DFT results

monoclinic La₂Ni in C2/m, No. 12 was studied in TM (remark: doubtful: it includes the strain energy of another functional's geometry), where its formation energy per atom equals -0.14 eV per atom.

Within r2SCAN meta-GGA, monoclinic In₄Bi (001) in C2/m, No. 12 (5.5 Å film) (remark: doubtful) is found to have an average DOS within approximately ±0.2 eV of the Fermi level of 0.357 states/eV per atom.

Within r2SCAN meta-GGA, tetragonal BaY₄In₅ (110) in P4/mmm, No. 123 (8.0 Å film) is found to have a workfunction of 3.54 eV.

Within r2SCAN meta-GGA, tetragonal ScMo₂Al₄ in I4/mmm, No. 139 is found to have a bulk elastic modulus of 145 GPa.

Within MACE-MPA-0 (machine-learned potential), HfRhNiZn in I-4m2 is found to have a formation energy per atom of -0.60 eV per atom.

Within r2SCAN meta-GGA, a (001)-oriented slab of Ti₃SiC (about 12 Å thick (on the ordered crystal's own axes)) is found to have a workfunction of 4.03 eV.

A neutral P interstitial in In5AlP3As3 in P1 (24-atom cell) was studied in PBEsol+D3, where its computed energy gap between occupied and unoccupied states equals 0.000 eV.

Within optB88-vdW, neutral interstitial Al in cubic MoAl₁₂ in Im3̄, No. 204 (52-atom cell, Mo-rich) (remark: doubtful: it includes the strain energy of another functional's geometry) is found to have an E_f of 2.24 eV.

Within mBEEF, a neutral Rh vacancy (next to 2 Al and 10 Rh) in cubic Rh₇Al in Fm3̄m, No. 225 (32-atom cell) is found to have an average DOS within approximately ±0.4 eV of the Fermi level of 0.937 states/eV per atom.

Cd replacing W (site 2 of 2) in monoclinic tungsten trioxide in P2₁/c, No. 14 (1 in 8) was studied in HSE06 hybrid DFT (remark: doubtful: it includes the strain energy of another functional's geometry), where its ΔE_sub equals 12.22 eV.

tetragonal Y₂CoAl (110) in P4/mmm, No. 123 (9.6 Å film) was studied in HSE06 hybrid DFT (remark: doubtful), where its workfunction equals 3.60 eV.

Within HSE06 hybrid DFT, Cd substituting for Ga (12-fold site) in YGa3 in R-3m (1 in 36) is found to have an average DOS within approximately ±0.4 eV of the Fermi level of 0.270 states/eV per atom.

Within DFT-LDA, Sc replacing W (site 1 of 3) in trigonal W₃MoS₅Te₃ in P3m1, No. 156 (1 in 9) is found to have a computed energy gap between occupied and unoccupied states of 0.000 eV.

A neutral Be antisite on the Cd site in trigonal BeCdSSe in P3m1, No. 156 (36-atom cell) was studied in r2SCAN meta-GGA, where its computed widest gap in the density of states around EF equals 1.718 eV and its computed energy gap between occupied and unoccupied states equals 1.718 eV.

Within r2SCAN+rVV10, trigonal Sc₆FeRu₈Sn₃ in P3̄1m, No. 162 (far pair) (remark: doubtful: it includes the strain energy of another functional's geometry) is found to have an E_int of the pair (< 0 for attraction) of 0.073 eV.

Within HSE06 hybrid DFT, trigonal Ag₅Cu₄ (101̄0) in P31m, No. 157 (16.5 Å film) (remark: doubtful: it includes the strain energy of another functional's geometry) is found to have a surface energy of 0.97 J/m².